DFT results

Li2InGaO4 [I-4] (at 12 GPa) was studied in B3PW91, where its calculated E_gap equals 4.39 eV.
InAl3P4 [P-4m2] (at p = 0.5 GPa) was studied in GLLB-SC, where its calculated E_gap equals 2.68 eV.